Simulation summary

cleavage of hydrogen from surface-bound SiH₂CH₃, with SiHCH₃ and H both staying adsorbed, on tetragonal WSi₂(112) terminated by silicon by harmonic transition-state theory on r2SCAN+rVV10//rev-vdW-DF2 (remark: the same calculation in rev-vdW-DF2 missed its lab check on barriers; the saddle has no imaginary mode on a rigid slab) → log10 k_fwd (s⁻¹) at 200 °C 10.4, log10 k_fwd (s⁻¹) at 300 °C 10.6, log10 k_fwd (s⁻¹) at 400 °C 10.8, log10 of the backward rate constant in site⁻¹ s⁻¹ at 300 °C and unit coverages 6.7
the gas-phase protolysis CuCl + H2O2 → Cu(OOH) + HCl by collision-limit rate theory on PW6B95-D3(BJ)//ωB97X-D3(BJ) (remark: the same calculation in ωB97M-V missed its lab check on rates; no saddle was found, and the real rate may be far lower) → log10 of the upper-bound bimolecular rate constant in cm³/(molecule·s) at 100 °C (high-pressure limit) -25.1, log10 of the upper-bound bimolecular rate constant in cm³/(molecule·s) at 200 °C (high-pressure limit) -21.6, log10 of the upper-bound bimolecular rate constant in cm³/(molecule·s) at 300 °C (high-pressure limit) -19.4, log10 of the upper-bound bimolecular rate constant in cm³/(molecule·s) at 400 °C (high-pressure limit) -17.7
the reaction Ru(dmbd)(CO)3(g) + 17/2 O2(g) → Ru(s) + 6 CO2(g) + 3 CO(g) + 5 H2O(g), dmbd: 2,3-dimethylbutadiene by r2SCAN+rVV10//rev-vdW-DF2 (remark: this method missed its lab check, putting depositions too far uphill) → electronic reaction energy ΔEr -31.72 eV, reaction free energy at 200 °C with each gas at 1 bar -34.56 eV, reaction free energy at 300 °C with each gas at 1 bar -35.16 eV, reaction free energy at 400 °C with each gas at 1 bar -35.75 eV
low-cristobalite SiO₂ (101) facet carrying trimethylsilyloxy groups at 2.4/nm² and OH at 2.4/nm², Al atom (bonded to 3 Cl, and to O of the surface) of intact adsorbed AlCl3, adsorbed at an areal density of 0.61/nm² by HSE06 ΔSCF on r2SCAN+rVV10 geometries (remark: its lab check passed, but had no case like this; one of several forms of this termination; its calibration, in a metal, may not carry over) → EB(Al 2p3/2) (adsorbate-free surface E_vac = 0, calibrated to one experimental line) 80.28 eV
the gas-phase ion-pair formation e⁻ + Si(CH2tBu)F3 → SiF3⁻ + CH2tBu⁺ (rearranged) + e⁻ by PBE0-D3(BJ)//ωB97X-D3(BJ) (remark: not checked against measurements) → thermodynamic threshold (T = 0 K) 8.20 eV
H interstitial near the nitrided SiO₂/4H-SiC interface on the polar faces, in a-SiO₂ at a distance of 3.5 Å from interface 1, where the 4H-SiC (0001) Si face meets nitrided SiO₂, attached to 1 C when q = +1 and 1 Si when q = -1 by HSE (remark: one site in one model; its depth differs with its charge; this method missed its lab check) → effective correlation energy U_eff at charge state 0 -3.20 eV
polar orthorhombic (Pca21) HfO2 with Ce on 37.5% of the cation sites, stress-free, one quasi-random Hf20Ce12O64 cell, single domain, axis 1 the long one and 3 along the polarization as counted from fluorite by HSE (remark: not checked against measurements; the polar phase is strongly distorted) → stiffness coefficient C11 271 GPa, stiffness coefficient C22 392 GPa, stiffness coefficient C33 394 GPa, stiffness coefficient C23 141 GPa, stiffness coefficient C13 91 GPa, stiffness coefficient C12 111 GPa
clean (100) surface of TiN, reaction [C4H9S]* + Ru(tmm)(CO)3 → [C4H9S]Ru(tmm)(CO)2* + CO (Ru(tmm)(CO)3 = tricarbonyl(trimethylenemethane)ruthenium) at a full inhibitor layer of butanethiol (bound by BuSH → C4H9S* + ½ H2; 5.6 per nm²), less one molecule per cell,, in-plane cell area 1.78 nm², pressure of the gas 10 Pa by transition-state theory on rev-vdW-DF2//r2SCAN+rVV10 (remark: not checked against measurements; from a constrained structure, not a true saddle; the reference layer relaxed to a lower form; with estimated vibrations) → log k (base 10, k in s⁻¹) for the surface reaction from the adsorbed state at 250 °C -21.2